Computed values

Compound & Space group & Method & Result \\
\hline
RaLuAgS$_{3}$ & C2/m & DFT-r2SCAN & n(Ag 4d) per atom summed over filled states 9.9; mean energy of the filled silver 4d states measured from the valence band edge -3.26 eV; n(Lu 5d) per atom summed over filled states 1.8; n(Lu 4f) per atom summed over filled states 14; mean energy of the filled lutetium 4f states measured from the valence band edge -4.73 eV; n(S 3p) per atom summed over filled states 5.0 \\
ScCo4Zn & F-43m & DFT-r2SCAN & bare Drude plasma energy 4.47 eV; lowest plasmon energy 14.03 eV; localized surface plasmon resonance quality factor −ε$_{1}$/ε$_{2}$ at 633 nm 0.59; solar absorptance α$_{s}$ (opaque) 35 %; luminous transmittance of a 10 nm thick film 26 %; avg. Im ε$_{inter}$ for λ from 800 to 2500 nm 53 \\
FeCo3Sb12 & R-3 & DFT-r2SCAN & main component V$_{zz}$ of the EFG tensor at Fe 6.59 ×10²¹ V/m²; asymmetry parameter η of the Fe EFG tensor 0.00; main component V$_{zz}$ of the EFG tensor at Co -1.46 ×10²¹ V/m²; asymmetry parameter η of the Co EFG tensor 0.42; absolute value of eQV_zz/h at the cobalt nucleus 14.8 MHz; position of the highest-frequency peak in the cobalt NQR spectrum 3.12 MHz \\
La$_{3}$Ni$_{2}$Pd$_{2}$Ge$_{4}$ & Immm & DFT-r2SCAN & interband contribution to ε$_{2}$ at 0.5 eV 53; interband contribution to ε$_{2}$ at 0.75 eV 38; interband contribution to ε$_{2}$ at 1 eV 32; interband contribution to ε$_{2}$ at 1.25 eV 21; interband contribution to ε$_{2}$ at 1.5 eV 12; interband contribution to ε$_{2}$ at 2 eV 9.4 \\
TlThTe2Br & P21/m & DFT-r2SCAN & r2SCAN E$_{g}$ w/o SOC 1.74 eV \\
Ba$_{2}$CaSn$_{2}$Sb$_{4}$ & C2/m & r2SCAN+rVV10 & compression modulus 29 GPa \\
Na2Y2ZrSe6 & C2/m & r2SCAN+rVV10 & ΔE(VB1–VB2) 0.00 eV \\
La$_{8}$Zn & I4/mmm & DFT-r2SCAN & Drude plasma energy ħΩ_p 3.31 eV; rms electron group velocity at E$_{F}$ 3.24 ×10⁵ m/s; ρλ 15.5 ×10⁻¹⁶ Ω m²; smallest intraband plasma frequency 3.00 eV; maximum plasma energy ħω_p 3.87 eV; figure of merit ρλ along the optimal transport axis 11.8 ×10⁻¹⁶ Ω m² \\